| Formula | Space group | Theory | Volume [A^3/atom] |
|---|---|---|---|
| orthorhombic GaIn<sub>2</sub>Sb<sub>3</sub> | Imm2 | AM05 | 32.8 |
| monoclinic Ag<sub>8</sub>LuNaSb<sub>4</sub> | C2/m | GGA-PBE | 21.9 |